Formula, Symmetry, Case, Theory, Remark, Lowest plasmon excitation energy (polarization-averaged or polarized along the best-conducting direction) [eV]
TcAgO3, "Pm-3m, No. 221", -, "r2SCAN, for the best-conducting or the mean polarisation", -, 11.59
Cu4Te4I, Immm, -, "r2SCAN+rVV10, for the best-conducting or the mean polarisation", -, 17.00
Nb2CsTe4, "Pmm2, No. 25", -, "r2SCAN, for the best-conducting or the mean polarisation", -, 0.70
Cu3NiY4Si4, "Pmm2, No. 25", -, "r2SCAN, for the best-conducting or the mean polarisation", above a zero of ε1 at 2.49 eV that is too damped to count, 15.05
BiPdSe, P213, -, "r2SCAN, for the best-conducting or the mean polarisation", above a zero of ε1 at 0.31 eV that is too damped to count, 17.80
VYB4, "Cmmm, No. 65", -, "r2SCAN, for the best-conducting or the mean polarisation", -, 19.83
LiTe2, "P-3m1, No. 164", -, "r2SCAN, for the best-conducting or the mean polarisation", -, 4.72
SnPt2Y, "P63/mmc, No. 194", -, "r2SCAN, for the best-conducting or the mean polarisation", -, 13.33
LiMgGa2, I4/mmm, -, "r2SCAN, for the best-conducting or the mean polarisation", -, 13.32
MgCu3S8, "C2/m, No. 12", -, "r2SCAN, for the best-conducting or the mean polarisation", -, 1.85
Ta2CSe2, "P-3m1, No. 164", -, "r2SCAN, for the best-conducting or the mean polarisation", -, 22.06
CaMg5Pd2, Amm2, "wavelength: 532, thickness: 10", "PBEsol, for the best-conducting or the mean polarisation", -, 9.46
ZrB12, Fm-3m, "wavelength: 633, thickness: 10", "r2SCAN, for the best-conducting or the mean polarisation", -, 1.97
AlLi3Ge, "R3m, No. 160", "wavelength: 200, thickness: 10", "r2SCAN, for the best-conducting or the mean polarisation", -, 13.66
RhMg2BaH8, "Pmmm, No. 47", "wavelength: 633, thickness: 10", "PBEsol, for the best-conducting or the mean polarisation", -, 2.02
Al3Ga2Sc, "P4/mmm, No. 123", "wavelength: 633, thickness: 10", "PBEsol, for the best-conducting or the mean polarisation", -, 14.55
SrCd7P, I4mm, -, "r2SCAN, for the best-conducting or the mean polarisation", -, 9.15
LiPdBi, F-43m, -, "r2SCAN, for the best-conducting or the mean polarisation", -, 10.92
Ti2Li3O5, "C2/m, No. 12", "wavelength: 633, thickness: 200", "PBEsol, for the best-conducting or the mean polarisation", -, 1.89
Ni2TiLi, "Fm-3m, No. 225", "wavelength: 295, thickness: 10", "r2SCAN, for the best-conducting or the mean polarisation", above a zero of ε1 at 1.50 eV that is too damped to count, 9.66
TcReTi, "P3m1, No. 156", -, "r2SCAN, for the best-conducting or the mean polarisation", above a zero of ε1 at 0.59 eV that is too damped to count, 15.58
Nb9Pd, R-3m, -, "r2SCAN+rVV10, for the best-conducting or the mean polarisation", above a zero of ε1 at 4.13 eV that is too damped to count, 11.20
Sr2Ca4In3N3, Cmcm, -, "r2SCAN+rVV10, for the best-conducting or the mean polarisation", above a zero of ε1 at 0.32 eV that is too damped to count, 10.96
YPt2Cd, Fm-3m, -, "r2SCAN, for the best-conducting or the mean polarisation", above a zero of ε1 at 2.97 eV that is too damped to count, 11.45
TiSeCl, Pmmn, -, "r2SCAN, for the best-conducting or the mean polarisation", -, 1.66
Ni2AsPo2, "P63/mmc, No. 194", -, "r2SCAN+rVV10, for the best-conducting or the mean polarisation", -, 18.33
SrPd2Ga, R-3m, -, "r2SCAN, for the best-conducting or the mean polarisation", above a zero of ε1 at 6.61 eV that is too damped to count, 10.35
Zr2Tl2Pb5C, P-3m1, -, "r2SCAN, for the best-conducting or the mean polarisation", -, 12.99
Cu2Li3Na2Ge2, "P-3m1, No. 164", "wavelength: 633, thickness: 10", "PBE, for the best-conducting or the mean polarisation", -, 11.71
Y5S7, C2/m, -, "r2SCAN, for the best-conducting or the mean polarisation", -, 1.23
Al2CuNi, "P4/mmm, No. 123", -, "r2SCAN, for the best-conducting or the mean polarisation", above a zero of ε1 at 1.47 eV that is too damped to count, 17.48
AlPtY, "P-62m, No. 189", -, "r2SCAN, for the best-conducting or the mean polarisation", -, 14.66